crystal  space group  system  method  remark  result
HfO2  Pca21  vacancy of O, on the O site with 4 Hf neighbours at a mean 2.18 Å, net spin 1 μB at charge +1 and 0 μB at charge 0, in a metastable form at charge +1  DD-r2SCAN  -  offset ΔQ of the potential energy curve minima for charge states +1 and 0 3.18 amu^½ Å; maximum atomic displacement between charge states +1 and 0 0.11 Å
4H-SiC  P63mc  Pd on Si's site, on the hexagonal site of Si, net spin 0 μB at charge +2 and 1 μB at charge +1  DD-r2SCAN  -  offset ΔQ of the potential energy curve minima for charge states +2 and +1 0.78 amu^½ Å; maximum atomic displacement between charge states +2 and +1 0.10 Å
Si (silicon)  -  Au_Si, total spin moment of 1 μB in the 0 charge state and 0 μB in the -1 charge state  DD-r2SCAN  the spin is unsure  offset ΔQ of the potential energy curve minima for charge states 0 and -1 2.06 amu^½ Å; maximum atomic displacement between charge states 0 and -1 0.11 Å
α-quartz silica  -  Br_O, total spin moment of 1 μB in the 0 charge state and 0 μB in the -1 charge state  HISS  -  offset ΔQ of the potential energy curve minima for charge states 0 and -1 7.50 amu^½ Å; maximum atomic displacement between charge states 0 and -1 0.56 Å